m-hafnium dioxide, barium–vacancy defect pair (BaHf–VO), on the O site with 3 Hf neighbours at a mean 2.08 Å, net spin 0 μB at charge 0 and 1 μB at charge -1; HSE06 (remark: from an extrapolated curve; such barriers missed their lab check, and real ones can be far lower); classical capture barrier from the configuration-coordinate curves (electron capture at charge 0): 0.02 eV; Marcus capture barrier (electron capture at charge 0): 0.02 eV
the reaction Ru(cymene)(chd)* → Ru(chd)* + cymene* on Ru(0001) precovered with 3.8 NH per nm², 1.59 nm² cell, chd: 1,3-cyclohexadiene, cymene: p-cymene; RPBE//rev-vdW-DF2 (remark: any barrier to entering the layer is left out; DFT didn't follow the whole path; the saddle is mainly another motion than the bond's breaking); energy of the transition state relative to the gas-phase reactant: 2.92 eV
zinc-blende GaAs [F-43m], interstitial N, charge -1, Cs symmetry, local vibrational mode: the 2nd highest of 3; r2SCAN; isotope shift of the harmonic wavenumber (¹⁵N in place of ¹⁴N at the defect's N): -18.6 cm-1
hafnium orthosilicate (HfSiO4) [I41/amd, #141], lanthanum–hydrogen defect pair (La_{Hf}–H_{i}), charge +2, spin 1, about C1 symmetry, nucleus: O with 1 Si at 1.65 Å and 1 Hf at 2.09 Å, with the most spin; DD-PBE0 on HSE06 geometries (remark: the defect's images may have set the spin's place); isotropic ¹⁷O hyperfine coupling a: -29.9 MHz; axial ¹⁷O hyperfine coupling b (A∥ = a + 2b): -46.3 MHz; quadrupole coupling eQVzz/h of ¹⁷O: -9.40 MHz; net spin on the atom (in its Voronoi cell): 0.565 electrons
reaction of the NH2O⁻ anion with SiH2(GeH3)–GeH3 (model compound for SiGe) that cleaves the Si–Ge linkage in water, 3 further explicit waters, etchant at 1 mol/L, associative path; ωB97M-V/C-PCM//B3LYP-D4 (remark: this method missed its lab check; ωB97M-V's barriers for Ge and SiGe are far above those from measured etch rates); Gibbs energy barrier at 25 °C (largest rise from the reactants or any minimum reached first): 33.1 kJ/mol; log10 of the Eyring rate per bond in s⁻¹ (25 °C, 1 mol/L of etchant): 7.0
ZrO2 with the monoclinic P21/c structure and dual cation substitution by Mg (3.12%) and Mo (3.12%), stress-free, one quasi-random Zr30MgMoO64 cell; HSE06 on r2SCAN+rVV10 geometries (remark: not checked against measurements); energy relative to the polar Pca21 phase: -58.6 meV per formula unit
second transition state in the aqueous cleavage of the Ge-H bond of GeH3-H by NH2O⁻, 3 further explicit waters, etchant at 1 mol/L, direct path with no adduct; at this point: H transfer; B3LYP-D4/C-PCM; Ge-H distance (bond to the leaving group): 5.747 Å; magnitude of the imaginary frequency: 1290 cm-1
vacancy-compensated Lu-doped Pca2₁ HfO2, Lu on 6.25% of cation sites and vacancies on 1.56% of O sites, (001) film at -2% biaxial strain, one quasi-random Hf30Lu2O63 cell, single domain, axis 1 the long one and 3 along the polarization as counted from fluorite; r2SCAN+rVV10 (remark: not checked against measurements); piezoelectric constant d33,f of a clamped film (along its normal): -1.76 pm/V
NiSi [Pnma], randomly placed V atoms on Ni sites, 12.0 per 100 lattice sites, or 24% of the Ni sites, begun with parallel moments, atoms at rest, averaged over directions, two spin channels in parallel; r2SCAN + Kubo-Greenwood on PBEsol geometries (remark: spin mixing could raise it; some moments ended antiparallel, which may not be the lowest order; a cell changed shape, which a film might not allow; this functional tends to overestimate metals' moments); residual resistivity: 221 μΩ cm; residual resistivity per defect concentration: 18 μΩ cm per % of sites
diffusion of the Ni vacancy along the coincidence interface of NiAl(110) with N-terminated wurtzite AlN(000-1), matched at 8:11 surface cells, rotated by 12.4°, AlN strained by 3.7% and -2.7%; PBEsol (remark: the same calculation in r2SCAN missed its lab check; an idealized interface); segregation energy from the same defect in bulk NiAl (negative if bound): -1.04 eV
antipolar orthorhombic (Pbca) HfO2 doped with 3.12 cat.% Mg, charge-compensated by oxygen vacancies on 1.56% of the O sites, clamped to the polar phase's (001) plane at +2% biaxial strain, in its own lowest orientation, one quasi-random Hf31MgO63 cell; PBEsol (remark: not checked against measurements); shortest edge of the pseudocubic cell: 4.919 Å; middle edge of the pseudocubic cell: 5.116 Å; longest edge of the pseudocubic cell: 5.325 Å
W2C [P-31m], Cd on C's site, the lowest of the inequivalent sites; RPBE on r2SCAN geometries (remark: not checked against measurements); solution energy (against bulk Cd and diamond): 7.25 eV
zinc(II) selenide (ZnSe), vacancy–hydrogen defect pair (V_{Se}–H_{i}), charge -1, C2v symmetry, local vibrational mode: the 3rd highest of 3, a bend or wag of H across its bonds to Zn and Zn; HSE06 at r2SCAN's lattice (remark: the cell may be too small); harmonic wavenumber (64-site cell, one k-point): 543 cm-1
Ge(100)-(2×1), with one H on each dimer atom, after replacing 1.6 H per nm² by F, reaction H(surface) + HF(g) → F(surface) + H2(g), 1.28 nm² cell; (RPA+rSE)@PBEsol//r2SCAN+rVV10 (remark: r2SCAN+rVV10 missed its lab check on metals); mean reaction energy (from zero up to this coverage): -0.59 eV
a single Ni adatom on monolayer WS2 under 1.5% of biaxial tension; HSE06//r2SCAN+rVV10 (remark: the same calculation in r2SCAN+rVV10 missed its lab check on barriers); hopping diffusion barrier in the easiest direction: 0.817 eV
alpha-quartz silicon dioxide [P3221, #154], aluminum–potassium defect pair (Al_{Si}–K_{i}), charge +1, spin 1/2, about C1 symmetry, nucleus: O with 1 Si at 1.67 Å and 1 Al at 1.79 Å, with the most spin; HSE06 (remark: HSE06, which gave the structure, may spread the hole too far); isotropic ¹⁷O hyperfine coupling a: -46.3 MHz; axial ¹⁷O hyperfine coupling b (A∥ = a + 2b): -92.1 MHz; quadrupole coupling eQVzz/h of ¹⁷O: -8.60 MHz; field-gradient asymmetry η: 0.74; net spin on the atom (in its Voronoi cell): 0.574 electrons; net s spin on the atom (in its PAW sphere): 0.010 electrons